Simulation summary

At the r²SCAN level, Fe3Co4Ga [P4/mmm] shows a root-mean-square band velocity at E_F of 9.09 10⁵ m/s, an unscreened plasma frequency along a of 5.54 eV, a plasma frequency along the b axis of 5.54 eV and a c-axis plasma frequency of 5.90 eV.

At the r²SCAN level, fluorite-type CoSi2 [Fm-3m] shows a root-mean-square band velocity at E_F of 7.98 10⁵ m/s, an unscreened plasma frequency along a of 6.54 eV, a plasma frequency along the b axis of 6.54 eV and a c-axis plasma frequency of 6.54 eV.

At the r²SCAN level, CoCu3Al4 [P4/mmm] shows a root-mean-square band velocity at E_F of 8.50 10⁵ m/s, an unscreened plasma frequency along a of 5.90 eV, a plasma frequency along the b axis of 5.90 eV and a c-axis plasma frequency of 3.06 eV.

According to r²SCAN, NdNiAl2 [Cmcm] has a root-mean-square band velocity at E_F of 4.63 10⁵ m/s, an unscreened plasma frequency along a of 4.37 eV, a plasma frequency along the b axis of 3.69 eV and a c-axis plasma frequency of 3.02 eV.

According to r²SCAN, Fe3Co7 [P4/mmm] has a root-mean-square band velocity at E_F of 5.07 10⁵ m/s, an unscreened plasma frequency along a of 6.91 eV, a plasma frequency along the b axis of 6.91 eV and a c-axis plasma frequency of 6.88 eV.

According to r²SCAN, FeGa2Al6 [P4/nbm] has a root-mean-square band velocity at E_F of 4.38 10⁵ m/s, an unscreened plasma frequency along a of 3.86 eV, a plasma frequency along the b axis of 3.86 eV and a c-axis plasma frequency of 2.31 eV.

At the r²SCAN level, hexagonal Laves phase MgIr2 shows a root-mean-square band velocity at E_F of 4.07 10⁵ m/s, an unscreened plasma frequency along a of 4.63 eV, a plasma frequency along the b axis of 4.63 eV and a c-axis plasma frequency of 4.14 eV.

According to r²SCAN, Ni3In [Pm-3m] has a root-mean-square band velocity at E_F of 3.93 10⁵ m/s, an unscreened plasma frequency along a of 4.52 eV, a plasma frequency along the b axis of 4.52 eV and a c-axis plasma frequency of 4.52 eV.

At the r²SCAN level, ZrCr2Al20 [Fd-3m] shows a root-mean-square band velocity at E_F of 3.62 10⁵ m/s, an unscreened plasma frequency along a of 2.90 eV, a plasma frequency along the b axis of 2.90 eV and a c-axis plasma frequency of 2.90 eV.

According to r²SCAN, Sc2Ni3Ru [P63/mmc] has a root-mean-square band velocity at E_F of 2.26 10⁵ m/s, an unscreened plasma frequency along a of 3.35 eV, a plasma frequency along the b axis of 3.35 eV and a c-axis plasma frequency of 2.83 eV.

According to r²SCAN, Co4Ga3Ge [Im-3m] has a root-mean-square band velocity at E_F of 5.93 10⁵ m/s, an unscreened plasma frequency along a of 4.49 eV, a plasma frequency along the b axis of 4.49 eV and a c-axis plasma frequency of 4.49 eV.

According to r²SCAN, MnCo2Al4 [R-3m] has a root-mean-square band velocity at E_F of 5.17 10⁵ m/s, an unscreened plasma frequency along a of 4.98 eV, a plasma frequency along the b axis of 4.98 eV and a c-axis plasma frequency of 1.30 eV.

According to r²SCAN, Y2Cu3 [Cmcm] has a root-mean-square band velocity at E_F of 4.29 10⁵ m/s, an unscreened plasma frequency along a of 3.67 eV, a plasma frequency along the b axis of 2.89 eV and a c-axis plasma frequency of 4.70 eV.

According to r²SCAN, TmNi2Ge2 [I4/mmm] has a root-mean-square band velocity at E_F of 5.04 10⁵ m/s, an unscreened plasma frequency along a of 4.51 eV, a plasma frequency along the b axis of 4.51 eV and a c-axis plasma frequency of 5.94 eV.

According to r²SCAN, Co2MnSn [Fm-3m] has a root-mean-square band velocity at E_F of 5.98 10⁵ m/s, an unscreened plasma frequency along a of 5.20 eV, a plasma frequency along the b axis of 5.20 eV and a c-axis plasma frequency of 5.20 eV.

At the r²SCAN level, LaAl3Ge3 [R-3] shows a root-mean-square band velocity at E_F of 2.36 10⁵ m/s, an unscreened plasma frequency along a of 0.54 eV, a plasma frequency along the b axis of 0.54 eV and a c-axis plasma frequency of 0.36 eV.

At the r²SCAN level, LuCu5 [F-43m] shows a root-mean-square band velocity at E_F of 3.94 10⁵ m/s, an unscreened plasma frequency along a of 4.10 eV, a plasma frequency along the b axis of 4.10 eV and a c-axis plasma frequency of 4.10 eV.

At the r²SCAN level, TiRh8 [I4/mmm] shows a root-mean-square band velocity at E_F of 3.36 10⁵ m/s, an unscreened plasma frequency along a of 4.32 eV, a plasma frequency along the b axis of 4.32 eV and a c-axis plasma frequency of 5.37 eV.

At the r²SCAN level, LaLuIr4 [F-43m] shows a root-mean-square band velocity at E_F of 2.60 10⁵ m/s, an unscreened plasma frequency along a of 2.20 eV, a plasma frequency along the b axis of 2.20 eV and a c-axis plasma frequency of 2.20 eV.

According to r²SCAN, MnAl2 [P4/mmm] has a root-mean-square band velocity at E_F of 4.04 10⁵ m/s, an unscreened plasma frequency along a of 4.03 eV, a plasma frequency along the b axis of 4.03 eV and a c-axis plasma frequency of 3.61 eV.

According to r²SCAN, MnIr4Ga3 [Pmmm] has a root-mean-square band velocity at E_F of 5.83 10⁵ m/s, an unscreened plasma frequency along a of 4.36 eV, a plasma frequency along the b axis of 2.77 eV and a c-axis plasma frequency of 3.14 eV.

According to r²SCAN, Ti2NiAl3 [P6_3/mmc] has a root-mean-square band velocity at E_F of 2.51 10⁵ m/s, an unscreened plasma frequency along a of 2.11 eV, a plasma frequency along the b axis of 2.11 eV and a c-axis plasma frequency of 3.07 eV.

At the r²SCAN level, CeCo2Si2 [I4/mmm] shows a root-mean-square band velocity at E_F of 2.65 10⁵ m/s, an unscreened plasma frequency along a of 3.28 eV, a plasma frequency along the b axis of 3.28 eV and a c-axis plasma frequency of 3.64 eV.